DFT results

crystal  symmetry  system  functional  remark  result
Co2OS  R3m  -  PET-OMat-S (machine-learned potential)  doubtful: it relaxed to a cell whose proportions differ from the given one's by over 8%  shear modulus (Hill average) 45.12 GPa; Young's modulus (Hill average) 119.8 GPa; elastic constant C11 161.7 GPa; elastic constant C12 97.18 GPa; elastic constant C13 78.68 GPa; elastic constant C33 208.6 GPa
HgB2TiO6  R-3  (0001) in-plane biaxial strain of +1.5%  GW (G0W0 from PBEsol)  -  computed smallest direct gap 4.096 eV
AlB3As4  Imm2  at 3 GPa  LDA  -  density of states within about 0.4 eV of the Fermi level 0.153 states/eV per atom
HgZn5Se2Te4  P3m1  -  PBE  doubtful: it includes the strain energy of another functional's geometry  energy of formation -0.45 eV per atom
CdPTe3  C2/m  -1.5% [100] uniaxial strain  PBE+D3(BJ)  -  volume 29.7 Å³ per atom
GeSb2Se2Te2  -  sheet  rev-vdW-DF2  doubtful  electron affinity 4.28 eV
Ta2HfNbV2C4  Pm  -  LDA  doubtful: it includes the strain energy of another functional's geometry  energy of formation -0.57 eV per atom
IrV2RuO6  R3  -  PET-OMat-S (machine-learned potential)  without LO-TO splitting  top optical phonon 593 cm⁻¹
rock-salt vanadium monocarbide  -  -  PBEsol  -  density of states within about 0.2 eV of the Fermi level 0.544 states/eV per atom; mean Fermi velocity 4.802 10⁵ m/s; elastic constant C12 142.7 GPa; elastic constant C44 194.4 GPa
zirconium mononitride  P63/mmc  (0001) in-plane biaxial strain of -4.5%  WC  -  density of states within about 0.2 eV of the Fermi level 0.312 states/eV per atom; energy relative to the unstrained cell 92.38 meV/atom; mean in-plane stress, positive in tension -29.09 GPa
Fe2Pt3Ni  P2/m  +4.5% shear strain between [001] and [010]  PBE  -  net moment 1.29 μB per atom
CrMoC2  R-3m  -  SevenNet-l3i5 (machine-learned potential)  -  bulk modulus 324 GPa
Pb6S3SeTe2  C2/m  -  PET-MAD-S 1.6 (machine-learned potential)  -  volume 29.9 Å³ per atom
In3GaAl2N6  P3m1  +1.6% [11-20] uniaxial strain  HSE06@PBE  -  computed band gap 1.28 eV
CaCu5-type ThIr5  -  -  r2SCAN  without LO-TO splitting  top optical phonon 209 cm⁻¹
Ni2InSb  Immm  -  PBE  -  volume 16.5 Å³ per atom